First-principles data

DFT (r2SCAN) gives the rearranged defect that replaces one Ti with B in TiSi (space group Pnma) a Δr(B, nearest ideal Si site) of 0.39 Å.